Calculated properties

P42/nmc-phase ZrO$_{2}$ whose cation sites are 6.25% Gd and whose O sites are 1.56% vacant, the vacancies compensating the dopant, epitaxially strained to the (111) plane of the polar phase at +3% biaxial strain, in its own lowest-energy orientation, single Zr$_{30}$Gd$_{2}$O$_{63}$ SQS; r²SCAN+rVV10 (remark: the tetragonal cell is distorted, and is tetragonal only on average); ECN(Gd): 7.6; average first-shell bond length of Gd: 2.361 Å; ECN(Zr): 6.3; average first-shell bond length of Zr: 2.144 Å; ECN(O): 3.2; average first-shell bond length of O: 2.154 Å